DFT results

With DFT (PBEsol), we obtain for a neutral Mg-on-In antisite in Mg2La3Pt2AuIn (Amm2) (36-atom cell, from the pure elements) a defect formation energy of 0.33 eV.
Calculations on niobium disulfide (Cm) with HSE06+D3(BJ) yield a volume of 18.1 Å³/atom.